Calculations on Ag₇Mn in I4/mmm with r²SCAN yield a magnetization M of 0.00 Bohr magnetons per atom.